Crystal  System  Method  Remark  Reaction energy for defect passivation using H2 molecules as source or sink of atoms, Fermi level at the middle of the amorphous InGaZnO4 band gap (exothermic negative) [eV]
near-interfacial V_O defect with one H atom added, a-SiO2 on a-InGaZnO4, model #2  distance from interface 1 into the amorphous InGaZnO4: 0.5 Å  HSE  one site in one model; includes a wider rearrangement of the stack; a lower structure may be missing; the passivant doesn't stay bonded at the defect; not checked against measurements  -1.59